{"formula": "the aqueous cleavage of the Si-O bond of Si(OH)2F-OSiH3 (a cluster model of SiO2) by F⁻", "case": "3 further explicit waters, etchant at 1 mol/L, associative path", "xc": "r²SCAN-D4/SMD//B3LYP-D4", "remark": "this method missed its lab check", "free energy of the pre-reaction complex with respect to the isolated reactants at 25 °C [kJ mol⁻¹]": -0.8, "first transition-state free energy referenced to the reactants at infinite separation (silicon–fluorine bond formation, 25 °C) [kJ mol⁻¹]": 15.9, "Gibbs free energy change for forming the intermediate adduct from the separated reactants at 25 °C [kJ mol⁻¹]": -2.9, "G(TS2) − G(separated reactants) for the Si–O bond-breaking step at 25 °C [kJ mol⁻¹]": 45.9, "free energy of the product complex with respect to the isolated reactants at 25 °C [kJ mol⁻¹]": 6.5}
{"formula": "hydrolytic scission of the Si–N linkage of Si(NHSiH3)3-NH2, a molecular model of silicon nitride, facilitated by 1,2-diaminoethane in aqueous medium", "case": "plus 3 explicit H2O, etchant conc. 1 M, proceeding associatively", "xc": "ωB97M-V/C-PCM//B3LYP-D4", "remark": "this method missed its lab check", "free energy of the pre-reaction complex with respect to the isolated reactants at 25 °C [kJ mol⁻¹]": 21.3, "relative Gibbs energy of TS1 (Si-O bond forming and H transfer, 25 °C, separated reactants taken as zero) [kJ mol⁻¹]": 70.3, "G(first intermediate, adduct) − G(separated reactants) at 25 °C [kJ mol⁻¹]": 55.9, "ΔG(separated reactants → TS2) at 25 °C (H transfer) [kJ mol⁻¹]": 67.4, "relative Gibbs energy of the adduct INT2 (25 °C, separated reactants as zero) [kJ mol⁻¹]": 23.5, "free energy of the product complex with respect to the isolated reactants at 25 °C [kJ mol⁻¹]": -27.8}
{"formula": "aqueous cleavage of the B-O bond of B(OH)2-OSi(OH)3 (a cluster model of borosilicate glass) by water (helped by H2PO4⁻)", "case": "plus 3 explicit H2O, etchant conc. 1 M, proceeding associatively", "xc": "ωB97M-V/SMD//B3LYP-D4", "remark": "this method missed its lab check", "free energy of the pre-reaction complex with respect to the isolated reactants at 25 °C [kJ mol⁻¹]": 6.6, "first transition-state free energy referenced to the reactants at infinite separation (boron–oxygen bond formation, 25 °C) [kJ mol⁻¹]": 24.9, "G(first intermediate, adduct) − G(separated reactants) at 25 °C [kJ mol⁻¹]": 15.1, "ΔG(separated reactants → TS2) at 25 °C (H transfer) [kJ mol⁻¹]": 17.5, "relative Gibbs energy of the adduct INT2 (25 °C, separated reactants as zero) [kJ mol⁻¹]": 16.3, "ΔG(isolated reactants → TS3) at 25 °C with B-O bond breaking and H transfer in TS3 [kJ mol⁻¹]": 32.1}
{"formula": "aqueous cleavage of the Si-O bond of SiH2(OH)-OSiH3 (a cluster model of hydrogen silsesquioxane) by acid hydrolysis with H3O⁺", "case": "plus 3 explicit H2O, etchant conc. 1 M, proceeding associatively", "xc": "DLPNO-CCSD(T)/CBS//B3LYP-D4 plus ωB97M-V/SMD solvation", "remark": "this method missed its lab check; probably too high, as the hydronium must stay beside the bond", "free energy of the pre-reaction complex with respect to the isolated reactants at 25 °C [kJ mol⁻¹]": 34.9, "Gibbs free energy change for forming the intermediate adduct from the separated reactants at 25 °C [kJ mol⁻¹]": 83.2, "free energy of the product complex with respect to the isolated reactants at 25 °C [kJ mol⁻¹]": 57.2}
{"formula": "the aqueous cleavage of the P-O bond of PO(OH)2-OSi(OH)3 (a cluster model of phosphosilicate glass) by HF with H3O⁺", "case": "3 further explicit waters, etchant at 1 mol/L, its parts already together, associative path", "xc": "ωB97M-V/SMD//B3LYP-D4", "remark": "this method missed its lab check", "free energy of the pre-reaction complex with respect to the isolated reactants at 25 °C [kJ mol⁻¹]": 5.4, "relative Gibbs energy of TS1 (P-F bond forming and H transfer, 25 °C, separated reactants taken as zero) [kJ mol⁻¹]": 75.8, "G(first intermediate, adduct) − G(separated reactants) at 25 °C [kJ mol⁻¹]": 49.0, "ΔG(separated reactants → TS2) at 25 °C (H transfer) [kJ mol⁻¹]": 81.9, "relative Gibbs energy of the adduct INT2 (25 °C, separated reactants as zero) [kJ mol⁻¹]": 80.5, "ΔG(isolated reactants → TS3) at 25 °C with P-O bond breaking and H transfer in TS3 [kJ mol⁻¹]": 93.6}
{"formula": "the aqueous oxidation of the Si-Ge bond of SiH(GeH3)2-GeH3 (a cluster model of SiGe) by H2O2", "case": "3 further explicit waters, etchant at 1 mol/L, one-step oxidation", "xc": "LC-ωPBE-D3(BJ)/SMD//B3LYP-D4", "remark": "this method missed its lab check", "free energy of the pre-reaction complex with respect to the isolated reactants at 25 °C [kJ mol⁻¹]": 28.1, "Gibbs energy of the transition state relative to the separated reactants (Si-O forms, Ge-O forms, Si-Ge breaks, O-O breaks and 3 H transfers, 25 °C) [kJ/mol]": 171.6, "free energy of the product complex with respect to the isolated reactants at 25 °C [kJ mol⁻¹]": -379.1}
{"formula": "aqueous wet-etch step in which water breaks the Si-F bond of the post-halogen-etch silicon model cluster SiH2(SiH3)-F", "case": "associative pathway in pure water, 3 extra explicit H2O", "xc": "ωB97M-V/SMD//B3LYP-D4", "remark": "this method missed its lab check", "free energy of the pre-reaction complex with respect to the isolated reactants at 25 °C [kJ mol⁻¹]": 18.0, "G(first intermediate, adduct) − G(separated reactants) at 25 °C [kJ mol⁻¹]": 15.8, "relative Gibbs energy of the adduct INT2 (25 °C, separated reactants as zero) [kJ mol⁻¹]": 66.5, "free energy of the product complex with respect to the isolated reactants at 25 °C [kJ mol⁻¹]": 32.1}
{"formula": "the aqueous cleavage of the Si-O bond of SiF3-OSiH3 (a cluster model of SiO2) by H2SO4", "case": "3 further explicit waters, etchant at 1 mol/L, its parts already together, associative path", "xc": "ωB97M-V/C-PCM//B3LYP-D4", "remark": "this method missed its lab check", "free energy of the pre-reaction complex with respect to the isolated reactants at 25 °C [kJ mol⁻¹]": 34.6, "G(first intermediate, adduct) − G(separated reactants) at 25 °C [kJ mol⁻¹]": 54.4, "relative Gibbs energy of the adduct INT2 (25 °C, separated reactants as zero) [kJ mol⁻¹]": 64.5, "ΔG(separated reactants → Si-O cleavage TS3) at 25 °C [kJ mol⁻¹]": 67.0, "free energy of the product complex with respect to the isolated reactants at 25 °C [kJ mol⁻¹]": 59.2}
{"formula": "water attack facilitated by H3PO4(aq) on the SiN_x model cluster Si(OH)3-NHSiH3 with rupture of the Si–N bond", "case": "plus 3 explicit H2O, etchant conc. 1 M, proceeding associatively", "xc": "r²SCAN-D4/SMD//B3LYP-D4", "remark": "this method missed its lab check", "free energy of the pre-reaction complex with respect to the isolated reactants at 25 °C [kJ mol⁻¹]": 11.3, "first transition-state free energy referenced to the reactants at infinite separation (silicon–oxygen bond formation, 25 °C) [kJ mol⁻¹]": 35.1, "G(first intermediate, adduct) − G(separated reactants) at 25 °C [kJ mol⁻¹]": 21.5, "relative Gibbs energy of the adduct INT2 (25 °C, separated reactants as zero) [kJ mol⁻¹]": 18.9, "ΔG(separated reactants → Si-N cleavage TS3) at 25 °C [kJ mol⁻¹]": 26.1, "free energy of the product complex with respect to the isolated reactants at 25 °C [kJ mol⁻¹]": -27.5}
{"formula": "HF2⁻-induced rupture of the Si–Si bond in the model SiGe cluster SiH2(OH)-Si(GeH3)3 in water", "case": "plus 3 explicit H2O, etchant conc. 1 M, proceeding associatively", "xc": "ωB97M-V/SMD//B3LYP-D4", "remark": "this method missed its lab check", "free energy of the pre-reaction complex with respect to the isolated reactants at 25 °C [kJ mol⁻¹]": 25.1, "first transition-state free energy referenced to the reactants at infinite separation (silicon–fluorine bond formation, 25 °C) [kJ mol⁻¹]": 56.5, "G(first intermediate, adduct) − G(separated reactants) at 25 °C [kJ mol⁻¹]": 29.7, "free energy of the second transition state (Si–Si bond breaking) with respect to the isolated reactants at 25 °C [kJ mol⁻¹]": 35.6, "free energy of intermediate 2, with the bond cleaved and a new group on the centre, relative to the isolated reactants at 25 °C [kJ mol⁻¹]": 24.8, "ΔG(TS3, H transfer) vs. separated reactants at 25 °C [kJ mol⁻¹]": 34.0}
{"formula": "aqueous cleavage of the Ge-F bond of [GeF5-F]²⁻ by acid hydrolysis with H3O⁺", "case": "explicit solvation by 3 extra waters, 1 molar etchant, dissociative channel", "xc": "LC-ωPBE-D3(BJ)/SMD//B3LYP-D4", "remark": "this method missed its lab check", "free energy of the pre-reaction complex with respect to the isolated reactants at 25 °C [kJ mol⁻¹]": 8.3, "Gibbs energy of the first transition state relative to the separated reactants (Ge-F breaks and H transfer, 25 °C) [kJ/mol]": 70.0, "ΔG(separated reactants → intermediate) for bond cleavage without replacement at 25 °C [kJ mol⁻¹]": 64.1, "Gibbs free energy change ΔG on going from the separated reactants to the second TS (Ge–O bond formation) at 25 °C [kJ mol⁻¹]": 71.0, "free energy of the product complex with respect to the isolated reactants at 25 °C [kJ mol⁻¹]": 16.8}
{"formula": "H3O⁺-promoted hydrolysis of the Si–N bond of the Si3N4 model cluster Si(NH2)2F-NHSiH3 in water", "case": "plus 6 explicit H2O, etchant conc. 1 M, proceeding associatively", "xc": "ωB97M-V/C-PCM//B3LYP-D4", "remark": "this method missed its lab check", "free energy of the pre-reaction complex with respect to the isolated reactants at 25 °C [kJ mol⁻¹]": -7.3, "first transition-state free energy referenced to the reactants at infinite separation (silicon–oxygen bond formation, 25 °C) [kJ mol⁻¹]": 7.5, "G(first intermediate, adduct) − G(separated reactants) at 25 °C [kJ mol⁻¹]": -14.8, "relative Gibbs energy of the adduct INT2 (25 °C, separated reactants as zero) [kJ mol⁻¹]": -18.5, "Gibbs energy ΔG of transition state 3 (involving 2 hydrogen transfers) at 25 °C referenced to the reactants at infinite separation [kJ mol⁻¹]": -12.4, "free energy of adduct intermediate IM3 with respect to the isolated reactants at 25 °C [kJ mol⁻¹]": -64.0}
{"formula": "hydrolytic Si–O bond scission by water alone in aqueous Si(OH)3-OGa(OH)2(H2O) (a molecular model of gallium silicate)", "case": "associative pathway in pure water, 3 extra explicit H2O", "xc": "PBE0-D3(BJ)/SMD//B3LYP-D4", "remark": "this method missed its lab check; includes the metal's uptake of water; the metal may hold too few waters; forms with a further bridge, which can be much lower, were left out", "free energy of the pre-reaction complex with respect to the isolated reactants at 25 °C [kJ mol⁻¹]": -22.8, "first transition-state free energy referenced to the reactants at infinite separation (silicon–oxygen bond formation, 25 °C) [kJ mol⁻¹]": 47.8, "G(first intermediate, adduct) − G(separated reactants) at 25 °C [kJ mol⁻¹]": 45.7, "ΔG(separated reactants → TS2) at 25 °C (H transfer) [kJ mol⁻¹]": 58.3, "relative Gibbs energy of the adduct INT2 (25 °C, separated reactants as zero) [kJ mol⁻¹]": 38.9, "ΔG(separated reactants → Si-O cleavage TS3) at 25 °C [kJ mol⁻¹]": 45.3}
{"formula": "the aqueous cleavage of the Ga-O bond of Ga(OH)F(H2O)-OGa(OH)2(H2O) (a cluster model of Ga2O3) by HCl", "case": "3 further explicit waters, etchant at 1 mol/L, its parts already together, a path on which the metal first binds the new group", "xc": "ωB97M-V/SMD//B3LYP-D4", "remark": "this method missed its lab check; includes the metal's uptake of water; the metal may hold too few waters; forms with a further bridge, which can be much lower, were left out", "free energy of the pre-reaction complex with respect to the isolated reactants at 25 °C [kJ mol⁻¹]": -37.0, "first transition-state free energy referenced to the reactants at infinite separation (gallium–chlorine bond formation, 25 °C) [kJ mol⁻¹]": -13.3, "ΔG of the intermediate vs. separated reactants (bond intact, new ligand other than H2O on the metal, 25 °C) [kJ mol⁻¹]": -51.3, "G(TS2) − G(separated reactants) for the Ga–O bond-breaking step at 25 °C [kJ mol⁻¹]": -10.5, "free energy of the product complex with respect to the isolated reactants at 25 °C [kJ mol⁻¹]": -34.7}
{"formula": "wet-etch reaction in which HCl in water breaks the Si-Si bond of silicon modeled as a SiH(SiH3)2-SiH3 cluster", "case": "explicit solvation by 3 extra waters, 1 molar etchant in preassociated form, direct channel, not via an adduct", "xc": "DLPNO-CCSD(T)/CBS//B3LYP-D4 plus ωB97M-V/SMD solvation", "remark": "this method missed its lab check", "free energy of the pre-reaction complex with respect to the isolated reactants at 25 °C [kJ mol⁻¹]": 31.2, "Gibbs energy of the transition state relative to the separated reactants (Si-Cl forms, Si-Si breaks and H transfer, 25 °C) [kJ/mol]": 148.7, "free energy of the product complex with respect to the isolated reactants at 25 °C [kJ mol⁻¹]": -15.0}
{"formula": "H3PO4-assisted aqueous reaction Si(OSiH3)2(NH2)-OSiH3 + H2O (Si–O cleavage, Si oxynitride cluster model)", "case": "plus 3 explicit H2O, etchant conc. 1 M, proceeding associatively", "xc": "r²SCAN-D4/SMD//B3LYP-D4", "remark": "this method missed its lab check", "free energy of the pre-reaction complex with respect to the isolated reactants at 25 °C [kJ mol⁻¹]": 16.2, "first transition-state free energy referenced to the reactants at infinite separation (silicon–oxygen bond formation, 25 °C) [kJ mol⁻¹]": 28.7, "G(first intermediate, adduct) − G(separated reactants) at 25 °C [kJ mol⁻¹]": 9.8, "ΔG(separated reactants → TS2) at 25 °C (H transfer) [kJ mol⁻¹]": 14.5, "relative Gibbs energy of the adduct INT2 (25 °C, separated reactants as zero) [kJ mol⁻¹]": -8.0, "ΔG(isolated reactants → TS3) at 25 °C with Si-O bond breaking and H transfer in TS3 [kJ mol⁻¹]": 20.4}